First-principles data

## amorphous oxide of Ga and Zn in the atomic ratio 5:1, Ga atom (with a share of the trapped electrons; neighbours O at 1.86, 1.93 and 1.93 Å; nearest metal Ga at 2.46 Å; 1.7 Å from the defect) at an O vacancy with one H 2.1 Å away (charge -1; as H on metal; the missing O was bonded to 3 Ga; the metals nearest to the vacant site are Ga at 1.5 Å, Ga at 1.7 Å, Ga at 2.5 Å, Ga at 3.5 Å and Zn at 3.5 Å)
r²SCAN results
remark: a learned potential made the glass; metals trap two of the electrons
increase in s-electron count within the atomic sphere relative to the same atom without the defect: 0.10

## amorphous oxide of In and Zn in the atomic ratio 5:1, O atom (bonded to 4 In; 3.32 Å from the defect) at interstitial H (charge +1; as a hydroxyl; nearest metals In at 2.5 Å, In at 2.6 Å, In at 2.7 Å, In at 2.8 Å and In at 3.2 Å)
HSE06 on r²SCAN geometries results
remark: such values missed their lab check; a learned potential made the glass
C_Q(¹⁷O): 1.46 MHz

## a free-standing (110) film of 10 cation layers cut from rock salt (Fm-3m) ZnO, 2×2 cell, with 5 H2O taken up on each face per 51 Å² cell
LDA on r²SCAN+rVV10 geometries results
remark: the same calculation in r2SCAN+rVV10 missed its lab check
surface energy (mean of both faces, relative to the crystal and free H2O at 0 K): -0.9 J m⁻²
reaction energy per H2O taken up by the bare film (negative if exothermic): -1.767 eV

## V_O + F near the interface of a-HfO2 on a-InGa3Zn2O8, within non-crystalline InGa3Zn2O8, 1.4 Å from interface no. 1
HSE06 results
remark: one site in one model; includes a wider rearrangement of the stack; a lower state of another sort isn't counted; a lower structure may be missing; not checked against measurements
fluorine binding energy with respect to interstitial F 5.4 Å into amorphous InGa3Zn2O8 (positive = bound), Fermi level at the valence-band maximum of amorphous InGa3Zn2O8: 0.71 eV
binding energy versus interstitial F 5.4 Å into amorphous InGa3Zn2O8, positive if bound, E_F at the center of the a-InGa3Zn2O8 band gap: 0.71 eV